Simulation summary

Q: What does DFT (PBE) give for Ba2TiTaO6 [P4/mmm]?
A: The formation energy is -3.0 eV/atom.